| Compound | Space group | Theory | Remark | Result |
|---|---|---|---|---|
| Zr4TiGa | P4/mmm, no. 123 | WC | doubtful: it includes the strain energy of another functional's geometry | heat of formation -0.15 eV/atom |
| Li2AlGaI8 | C2, no. 5 | r²SCAN | - | average ε_∞ 3.338; static refractive index n(0) averaged over directions 1.827 |